the dissociation of adsorbed BH2Cl into adsorbed BH2 and Cl on Ru(0001) was studied in harmonic transition-state theory on optB88-vdW//rev-vdW-DF2 (remark: the same calculation in rev-vdW-DF2 missed its lab check on barriers), where its log10(k_f/s⁻¹) at 200 °C equals 10.1, its log10(k_f/s⁻¹) at 300 °C equals 10.6, its log10(k_f/s⁻¹) at 400 °C equals 11.0, its log₁₀(k_−1/s⁻¹), reverse step, per site with θ = 1 for each reacting adsorbate, T = 300 °C equals 6.5 and its log10 of the reactive sticking coefficient at 300 °C equals 0.0.
the reaction SiH2N(C(CH3)(NCH(CH3)2))(CH(CH3)2)* → iPr-amd* + SiH2* on Co(0001) (iPr-amd: N,N'-diisopropylacetamidinate) was studied in harmonic transition-state theory on r²SCAN+rVV10//rev-vdW-DF2 (remark: the same calculation in rev-vdW-DF2 missed its lab check on barriers; its magnetic state may differ from rev-vdW-DF2's; the barrier may be far too high, as the path may not begin at the reactant's lowest pose; further bonds break past the saddle), where its log10(k_f/s⁻¹) at 200 °C equals 0.9, its log10(k_f/s⁻¹) at 300 °C equals 2.8, its log10(k_f/s⁻¹) at 400 °C equals 4.2 and its log₁₀(k_−1/s⁻¹), reverse step, per site with θ = 1 for each reacting adsorbate, T = 300 °C equals 1.9.
the dissociation step *CHCC(O)CHCCC → *CHCC(O)CHC + *C2 on the (211) facet of Ir was studied in harmonic transition-state theory on r²SCAN+rVV10//rev-vdW-DF2 (remark: the same calculation in rev-vdW-DF2 missed its lab check on barriers), where its log10(k_f/s⁻¹) at 200 °C equals 2.7, its log10(k_f/s⁻¹) at 300 °C equals 4.6, its log10(k_f/s⁻¹) at 400 °C equals 5.9 and its log₁₀(k_−1/s⁻¹), reverse step, per site with θ = 1 for each reacting adsorbate, T = 300 °C equals -3.5.
CH3N(CH3)CH2CN(CH)CH3* → CH3N(CH2)CH2CN(CH)CH3* + H* on Al/Co-terminated CoAl(110) was studied in harmonic transition-state theory on optB88-vdW//rev-vdW-DF2 (remark: the same calculation in rev-vdW-DF2 missed its lab check on barriers), where its log10(k_f/s⁻¹) at 200 °C equals 6.0, its log10(k_f/s⁻¹) at 300 °C equals 7.2, its log10(k_f/s⁻¹) at 400 °C equals 8.1 and its log₁₀(k_−1/s⁻¹), reverse step, per site with θ = 1 for each reacting adsorbate, T = 300 °C equals 3.3.
Within harmonic transition-state theory on r²SCAN+rVV10//rev-vdW-DF2, the reaction Co(CH2CHCH2)(CO)3* → Co(CH2CHCH2)(CO)2* + CO* on Co/Si-terminated CoSi(100) precovered with 3.8 CO per nm² (supercell area of 1.56 nm²) (remark: the same calculation in rev-vdW-DF2 missed its lab check on clean surfaces' barriers; the barrier may be too high, as the path starts above the reactants' lowest state; an earlier saddle may be higher; the slab's lower magnetic state isn't used) is found to have a log10(k_f/s⁻¹) at 200 °C of 7.0, a log10(k_f/s⁻¹) at 300 °C of 8.3, a log10(k_f/s⁻¹) at 400 °C of 9.3 and a log10 of the reactive uptake coefficient at 300 °C, excluding site blocking by the layer of 0.0.
Within harmonic transition-state theory on RPBE//rev-vdW-DF2, CH3CHNCH3* -> CH3CNCH3* + H* on RhSi(011) with the MnP structure, Si-terminated, in the b < a < c setting is found to have a log10(k_f/s⁻¹) at 200 °C of 3.7, a log10(k_f/s⁻¹) at 300 °C of 5.2, a log10(k_f/s⁻¹) at 400 °C of 6.2, a log₁₀(k_−1/s⁻¹), reverse step, per site with θ = 1 for each reacting adsorbate, T = 300 °C of 5.6 and a log10 of the reactive sticking coefficient at 300 °C of -7.1.
the dissociation of adsorbed CH3CH2CH2 into adsorbed CH3CHCH2 and H on Rh(211) was studied in harmonic transition-state theory on RPBE//rev-vdW-DF2, where its log10(k_f/s⁻¹) at 200 °C equals 11.6, its log10(k_f/s⁻¹) at 300 °C equals 11.8, its log10(k_f/s⁻¹) at 400 °C equals 11.9 and its log₁₀(k_−1/s⁻¹), reverse step, per site with θ = 1 for each reacting adsorbate, T = 300 °C equals 7.7.
Within harmonic transition-state theory on RPBE//rev-vdW-DF2, the reaction Mo(C6H6)* → Mo* + C6H6* on Mo(111) (remark: the saddle has no imaginary mode on a rigid slab; an earlier saddle may be higher) is found to have a log10(k_f/s⁻¹) at 200 °C of -0.6, a log10(k_f/s⁻¹) at 300 °C of 1.7, a log10(k_f/s⁻¹) at 400 °C of 3.3 and a log₁₀(k_−1/s⁻¹), reverse step, per site with θ = 1 for each reacting adsorbate, T = 300 °C of 8.5.
the reaction Ni(iPr-amd)* + H* → Ni* + HiPr-amd* on Si-terminated NiSi2(111) (HiPr-amd: N,N'-diisopropylacetamidine, iPr-amd: N,N'-diisopropylacetamidinate) was studied in harmonic transition-state theory on rev-vdW-DF2 (remark: this method missed its lab check on barriers; a much lower path may exist), where its log10 k_fwd (s⁻¹ per site, unit coverages) at 200 °C equals -3.6, its log10 k_fwd (s⁻¹ per site, unit coverages) at 300 °C equals -0.7, its log10 k_fwd (s⁻¹ per site, unit coverages) at 400 °C equals 1.4 and its log₁₀(k_−1/s⁻¹), reverse step, per site with θ = 1 for each reacting adsorbate, T = 300 °C equals 6.0.
the reaction Ti(N(CH3)2)2Cl2* + Si* → Ti(N(CH3)2)2Cl* + SiCl* on Si-terminated C54-TiSi2(111) was studied in harmonic transition-state theory on RPBE//rev-vdW-DF2 (remark: the surface itself rearranges; the barrier may be too low, as DFT didn't follow the whole path), where its log10 k_fwd (s⁻¹ per site, unit coverages) at 200 °C equals 6.5, its log10 k_fwd (s⁻¹ per site, unit coverages) at 300 °C equals 7.6 and its log10 k_fwd (s⁻¹ per site, unit coverages) at 400 °C equals 8.5.
Within harmonic transition-state theory on r²SCAN+rVV10//rev-vdW-DF2, CH3CCH2* → CH2CCH2* + H* on Ni/Si-terminated NiSi(111) (remark: the same calculation in rev-vdW-DF2 missed its lab check on barriers) is found to have a log10(k_f/s⁻¹) at 200 °C of -3.3, a log10(k_f/s⁻¹) at 300 °C of -0.4, a log10(k_f/s⁻¹) at 400 °C of 1.6 and a log₁₀(k_−1/s⁻¹), reverse step, per site with θ = 1 for each reacting adsorbate, T = 300 °C of 0.6.
the decomposition of adsorbed Mo(NH)(OH)Cl2 to adsorbed Mo(OH)Cl2 and NH over the Mo/N-terminated (001) surface of β-Mo2N was studied in harmonic transition-state theory on optB88-vdW//rev-vdW-DF2 (remark: the same calculation in rev-vdW-DF2 missed its lab check on barriers; the program warned about an electronic state), where its log10(k_f/s⁻¹) at 200 °C equals -1.2, its log10(k_f/s⁻¹) at 300 °C equals 1.2 and its log10(k_f/s⁻¹) at 400 °C equals 3.0.
the reaction Mo(N(CH3)2)2* → Mo(N(CH3)2)* + N(CH3)2* on Si-terminated hexagonal MoSi2(10-11) was studied in harmonic transition-state theory on optB88-vdW//rev-vdW-DF2 (remark: the same calculation in rev-vdW-DF2 missed its lab check on barriers; only an estimate, as no saddle converged), where its log10(k_f/s⁻¹) at 200 °C equals 8.6, its log10(k_f/s⁻¹) at 300 °C equals 9.4, its log10(k_f/s⁻¹) at 400 °C equals 9.9 and its log₁₀(k_−1/s⁻¹), reverse step, per site with θ = 1 for each reacting adsorbate, T = 300 °C equals 7.1.
Within harmonic transition-state theory on rev-vdW-DF2, the reaction CHNH2* → CNH2* + H* on Ni-terminated δ-Ni2Si(100) (axes b < a < c) (remark: this method missed its lab check on barriers) is found to have a log10(k_f/s⁻¹) at 200 °C of 7.2, a log10(k_f/s⁻¹) at 300 °C of 8.5, a log10(k_f/s⁻¹) at 400 °C of 9.3 and a log₁₀(k_−1/s⁻¹), reverse step, per site with θ = 1 for each reacting adsorbate, T = 300 °C of 10.3.
Within harmonic transition-state theory on optB88-vdW//rev-vdW-DF2, the reaction CH3O* → CH3* + O* on Al/Ni-terminated NiAl(110) (remark: the same calculation in rev-vdW-DF2 missed its lab check on barriers) is found to have a log10(k_f/s⁻¹) at 200 °C of -1.4, a log10(k_f/s⁻¹) at 300 °C of 1.2, a log10(k_f/s⁻¹) at 400 °C of 3.0 and a log₁₀(k_−1/s⁻¹), reverse step, per site with θ = 1 for each reacting adsorbate, T = 300 °C of -1.0.
the decomposition AlHCl* → AlCl* + H* over Al-terminated γ-TiAl(110) was studied in harmonic transition-state theory on r²SCAN+rVV10//rev-vdW-DF2 (remark: the same calculation in rev-vdW-DF2 missed its lab check on barriers; no saddle was found on the path; the slab's lower magnetic state isn't used), where its log10(k_f/s⁻¹) at 200 °C equals 12.7, its log10(k_f/s⁻¹) at 300 °C equals 12.9, its log10(k_f/s⁻¹) at 400 °C equals 13.1 and its log₁₀(k_−1/s⁻¹), reverse step, per site with θ = 1 for each reacting adsorbate, T = 300 °C equals 7.9.
*SiI2 → *SiI + *I on NbSi2(10-12) (Si-terminated) was studied in harmonic transition-state theory on optB88-vdW//rev-vdW-DF2 (remark: the same calculation in rev-vdW-DF2 missed its lab check on barriers; the surface itself rearranges), where its log10(k_f/s⁻¹) at 200 °C equals 12.2, its log10(k_f/s⁻¹) at 300 °C equals 12.3 and its log10(k_f/s⁻¹) at 400 °C equals 12.3.
the TiF4* + AlI3* → AlFI3* + TiF3* step on the (110) surface of Al3Ti with Al termination was studied in harmonic transition-state theory on RPBE//rev-vdW-DF2 (remark: only an estimate, as no saddle converged; further bonds break past the saddle), where its log10 k_fwd (s⁻¹ per site, unit coverages) at 200 °C equals -13.3, its log10 k_fwd (s⁻¹ per site, unit coverages) at 300 °C equals -8.6, its log10 k_fwd (s⁻¹ per site, unit coverages) at 400 °C equals -5.3 and its log₁₀(k_−1/s⁻¹), reverse step, per site with θ = 1 for each reacting adsorbate, T = 300 °C equals -0.1.
Within harmonic transition-state theory on optB88-vdW//rev-vdW-DF2, the reaction Al(CH3CH(CH2)CH3)2(Me-amd)* → Al(CH3CH(CH2)CH3)(Me-amd)* + CH3CH(CH2)CH3* on Al-terminated RuAl(100) (Me-amd: N,N'-dimethylacetamidinate) (remark: the same calculation in rev-vdW-DF2 missed its lab check on barriers) is found to have a log10(k_f/s⁻¹) at 200 °C of 7.7, a log10(k_f/s⁻¹) at 300 °C of 8.7, a log10(k_f/s⁻¹) at 400 °C of 9.5, a log₁₀(k_−1/s⁻¹), reverse step, per site with θ = 1 for each reacting adsorbate, T = 300 °C of 5.0 and a log10 of the reactive sticking coefficient at 300 °C of 0.0.
the reaction HN(CH3)2* → CH3NHCH2* + H* on Si-terminated CoSi2(111) was studied in harmonic transition-state theory on RPBE//rev-vdW-DF2, where its log10(k_f/s⁻¹) at 200 °C equals -1.4, its log10(k_f/s⁻¹) at 300 °C equals 1.0, its log10(k_f/s⁻¹) at 400 °C equals 2.7, its log₁₀(k_−1/s⁻¹), reverse step, per site with θ = 1 for each reacting adsorbate, T = 300 °C equals 5.1 and its log10 of the reactive sticking coefficient at 300 °C equals -12.7.
Within harmonic transition-state theory on rev-vdW-DF2, the dissociation of adsorbed CH3C(O)O into adsorbed CH2C(O)O and H on Cu(111) (remark: this method missed its lab check on barriers) is found to have a log10(k_f/s⁻¹) at 200 °C of -6.0, a log10(k_f/s⁻¹) at 300 °C of -2.9, a log10(k_f/s⁻¹) at 400 °C of -0.6 and a log₁₀(k_−1/s⁻¹), reverse step, per site with θ = 1 for each reacting adsorbate, T = 300 °C of 7.5.
the dissociation of adsorbed WO2Br into adsorbed WOBr and O on W(110) was studied in harmonic transition-state theory on optB88-vdW//rev-vdW-DF2 (remark: the same calculation in rev-vdW-DF2 missed its lab check on barriers), where its log10(k_f/s⁻¹) at 200 °C equals 11.2, its log10(k_f/s⁻¹) at 300 °C equals 11.5, its log10(k_f/s⁻¹) at 400 °C equals 11.7 and its log₁₀(k_−1/s⁻¹), reverse step, per site with θ = 1 for each reacting adsorbate, T = 300 °C equals 3.7.
the reaction Ta(HF)N* → TaN* + HF* on N-terminated ε-TaN(10-11) was studied in harmonic transition-state theory on rev-vdW-DF2 (remark: this method missed its lab check on barriers; a reactant or product has no intact minimum), where its log10(k_f/s⁻¹) at 200 °C equals 9.3, its log10(k_f/s⁻¹) at 300 °C equals 10.0 and its log10(k_f/s⁻¹) at 400 °C equals 10.4.
Within harmonic transition-state theory on optB88-vdW//rev-vdW-DF2, the reaction CH2CCHCCH2* → CH2CCHCCH* + H* on Al/Rh-terminated RhAl(110) (remark: the same calculation in rev-vdW-DF2 missed its lab check on barriers; the barrier may be far too high, as the path may not begin at the reactant's lowest pose) is found to have a log10(k_f/s⁻¹) at 200 °C of 3.7, a log10(k_f/s⁻¹) at 300 °C of 5.4, a log10(k_f/s⁻¹) at 400 °C of 6.6 and a log₁₀(k_−1/s⁻¹), reverse step, per site with θ = 1 for each reacting adsorbate, T = 300 °C of 7.0.